Calculated properties

DD-PBE0 run on nitrogen incorporated in place of oxygen in the amorphous InGaZnO4 network, O site, original bond lengths 1.91 Å (Ga) and 2.14, 2.26, 2.33 Å (In) (remark: a learned potential made the glass; not checked against measurements, and a related check on crystals missed; one site in one model) finished: reaction energy E_r for occupying the vacant O site from ½N2 (charge state going from 0 to -1, electron chemical potential at the CBM, negative if downhill) = -0.59 eV, reaction energy E_r for occupying the vacant O site from ½N2 (charge state going from +2 to -1, electron chemical potential at the CBM, negative if downhill) = -1.16 eV